When L12 Ni3Sn [Pm-3m] (+0.8% uniaxial strain along [001]) is calculated with r2SCAN meta-GGA, the density of states within about 0.2 eV of the Fermi level is 0.666 states/eV per atom, the mean Fermi velocity is 1.502 10⁵ m/s, the energy relative to the unstrained cell is 0.422 meV/atom and the uniaxial stress, positive in tension is 1.391 GPa.
When CoGeTi [P-62m, no. 189] (ε<sub>biax</sub> = +3.6% in the (0001) plane) is calculated with HSE06 hybrid DFT, the density of states within about 0.2 eV of the Fermi level is 0.275 states/eV per atom, the spin polarisation near the Fermi level is 61.79 %, the largest spin moment on one atom is 1.633 μB and the mean in-plane stress, positive in tension is -5.119 GPa.
We ran MGGAC on TiPtNiZn [I-4m2] (remark: doubtful: the average over energy may be far from the value at the Fermi level itself, and can even change the other way) and found that its density of states within about 0.2 eV of the Fermi level is 0.469 states/eV per atom.
We ran DFT (PBEsol) on CdGa<sub>6</sub>Zn [P4/mmm, no. 123] and found that its density of states within about 0.2 eV of the Fermi level is 0.364 states/eV per atom.
When CoInIrTi [F-43m, no. 216] (keeping the ScIrCoIn lattice) is calculated with DFT (PBEsol), the density of states within about 0.2 eV of the Fermi level is 0.423 states/eV per atom, the mean Fermi velocity is 3.364 10⁵ m/s, the spin polarisation near the Fermi level is 81.09 % and the largest spin moment on one atom is 1.054 μB.
We ran HSE06 hybrid DFT on Ge<sub>3</sub>RhSr [I4mm, no. 107] (at a pressure of 5 GPa) and found that its density of states within about 0.2 eV of the Fermi level is 0.268 states/eV per atom.
When Te<sub>2</sub>Ti<sub>3</sub> [I4/mmm, no. 139] (keeping the Hf<sub>3</sub>Te<sub>2</sub> lattice) is calculated with optPBE-vdW, the density of states within about 0.2 eV of the Fermi level is 1.102 states/eV per atom.
When NiPtRuTa [Pmmm, no. 47] is calculated with DFT-LDA, the density of states within about 0.2 eV of the Fermi level is 0.764 states/eV per atom and the mean Fermi velocity is 2.906 10⁵ m/s.